DFT results

[PET-OMat-S (machine-learned potential)] Al3BAs2P2 in Fmm2, orthorhombic: G_H = 55.02 GPa, Hill Young's modulus E_H = 136.4 GPa, highest Γ-point phonon frequency of the simulation cell = 600.9 cm^-1, enthalpy of mixing ΔH_mix from the P-4m2 end members B2AsP and Al2AsP = 95.27 meV per atom, ν_H = 0.240, Vickers hardness predicted by an empirical model = 8.308 GPa
[PET-OMAD-S (machine-learned potential)] PtCd2 in Cmcm, orthorhombic: G_H = 32.76 GPa, Hill Young's modulus E_H = 90.16 GPa, ν_H = 0.376, isotropic aggregate V_P = 3.534 km/s, polycrystalline transverse sound velocity = 1.574 km/s, Debye temperature from elastic constants = 203.3 K
[PET-OMat-S (machine-learned potential)] Ga3B4Sb7 in R3m: G_H = 35.41 GPa, Hill Young's modulus E_H = 89.82 GPa, elastic stiffness coefficient c11 = 109.1 GPa, elastic stiffness coefficient c12 = 30.51 GPa, elastic stiffness coefficient c13 = 42.70 GPa, elastic stiffness coefficient c33 = 138.3 GPa
[PET-OMAD-S (machine-learned potential)] Mg4ZnCd3Al4 in P-43m, cubic: G_H = 18.68 GPa, Hill Young's modulus E_H = 49.99 GPa, elastic stiffness coefficient c11 = 67.45 GPa, elastic stiffness coefficient c12 = 43.54 GPa, elastic stiffness coefficient c44 = 25.18 GPa, ν_H = 0.338
[PET-MAD-S 1.6+D3(BJ) (machine-learned potential)] YGaF6 in Fm-3m, cubic: G_H = 39.07 GPa, Hill Young's modulus E_H = 103.1 GPa, elastic stiffness coefficient c11 = 241.8 GPa, elastic stiffness coefficient c12 = 21.67 GPa, elastic stiffness coefficient c44 = 16.10 GPa, ν_H = 0.319
[SevenNet-0 (machine-learned potential)] YZnGa5 in P4/mmm: G_H = 9.33 GPa, Hill Young's modulus E_H = 26.47 GPa, elastic stiffness coefficient c11 = 67.56 GPa, elastic stiffness coefficient c12 = 49.57 GPa, elastic stiffness coefficient c13 = 46.75 GPa, elastic stiffness coefficient c33 = 66.55 GPa
[PET-OMat-S (machine-learned potential)] SrCu2GeS2Se2 in C2, monoclinic: G_H = 15.55 GPa, Hill Young's modulus E_H = 40.85 GPa, ν_H = 0.314, isotropic aggregate V_P = 3.531 km/s, polycrystalline transverse sound velocity = 1.840 km/s, Debye temperature from elastic constants = 215.5 K
[PET-MAD-S 1.6 (machine-learned potential)] Cs5F4Br in C2/m, monoclinic: G_H = 8.08 GPa, Hill Young's modulus E_H = 20.85 GPa, ν_H = 0.290, isotropic aggregate V_P = 2.500 km/s, polycrystalline transverse sound velocity = 1.360 km/s, Debye temperature from elastic constants = 143.5 K
[SevenNet-0+D3(BJ) (machine-learned potential)] InAl2As2P in Pm: G_H = 28.62 GPa, Hill Young's modulus E_H = 75.66 GPa, ν_H = 0.322, Vickers hardness predicted by an empirical model = 4.322 GPa, isotropic aggregate V_P = 5.150 km/s, polycrystalline transverse sound velocity = 2.641 km/s
[Stillinger-Weber (force field)] ZnHg2Te3 in I-4m2, tetragonal: G_H = 15.85 GPa, Hill Young's modulus E_H = 42.62 GPa, elastic stiffness coefficient c11 = 72.33 GPa, elastic stiffness coefficient c12 = 29.73 GPa, elastic stiffness coefficient c13 = 36.44 GPa, elastic stiffness coefficient c33 = 61.08 GPa
[PET-OMAD-S (machine-learned potential)] BaSrMg4 in F-43m: G_H = 10.91 GPa, Hill Young's modulus E_H = 28.05 GPa, elastic stiffness coefficient c11 = 33.99 GPa, elastic stiffness coefficient c12 = 15.73 GPa, elastic stiffness coefficient c44 = 12.29 GPa, ν_H = 0.286
[PET-OMat-S (machine-learned potential)] ZrTiGe in P-62m, hexagonal: G_H = 66.57 GPa, Hill Young's modulus E_H = 169.9 GPa, elastic stiffness coefficient c11 = 207.7 GPa, elastic stiffness coefficient c12 = 81.58 GPa, elastic stiffness coefficient c13 = 95.32 GPa, elastic stiffness coefficient c33 = 177.7 GPa